DFT results

Formula; Space group; Functional; Remark; Total magnetic moment per atom [μB/atom]
Br1 I2 Li6 N1; I4/m, no. 87; r2SCAN meta-GGA; -; 0.00
K2TaBr6; I4/mmm; r2SCAN+rVV10; -; 0.00
Rb2SbBrCl4; P1; r2SCAN+rVV10; -; 0.00
MgMo2O7; R-3; r2SCAN+U; -; 0.00
vanadium(II) chloride (VCl2); Pmma, no. 51; r2SCAN+rVV10; -; 0.00
Na2AuBi; Cmcm; DFT (PBE); -; 0.00
Cl4 Pt1 Tl2; P4/mmm, no. 123; r2SCAN+rVV10; -; 0.00
Ge1 Ni1 Y1; Pnma, no. 62; DFT (PBE); -; 0.00
Ba2 Co1 Se6 Ta1; P-3m1, no. 164; r2SCAN meta-GGA; -; 0.00
Ag4 Pr1 Zn1; R3m, no. 160; r2SCAN meta-GGA; 4f moments left out; 0.00
Fe3 Ni1; Pm-3m, no. 221; r2SCAN meta-GGA; -; 2.34
B6 Co2 Y1; Immm, no. 71; r2SCAN meta-GGA; -; 0.00
cesium strontium fluoride (CsSrF3); Im-3, no. 204; r2SCAN meta-GGA; -; 0.00
As2 Ba2 Li1 Na1; Ibam, no. 72; r2SCAN meta-GGA; -; 0.00
Ba3 Er2 O6; C2/m, no. 12; r2SCAN meta-GGA; 4f moments left out; 0.00
Ba1 P1 Sb1 Zn1; P4/nmm, no. 129; r2SCAN meta-GGA; -; 0.00
As1 K1 Te2 Zr2; P63/mmc, no. 194; r2SCAN meta-GGA; -; 0.00
Ga1 Ir1 Mn6; P-6m2, no. 187; r2SCAN meta-GGA; -; 0.93
C3 Eu1 N2 Ta4; R-3m, no. 166; r2SCAN meta-GGA; -; 0.00
Be1 Rh2 Sc1; Fm-3m, no. 225; r2SCAN meta-GGA; -; 0.00
Hf4Ta2O13; C2; HSE06 hybrid DFT; -; 0.00
NaLi2Fe3O6; C2/m; r2SCAN meta-GGA; -; 0.00
Be3 Si1 V2; Cmcm, no. 63; r2SCAN meta-GGA; -; 0.00
Ba1 Na3 P3 Ra2; P63/mcm, no. 193; r2SCAN+rVV10; -; 0.00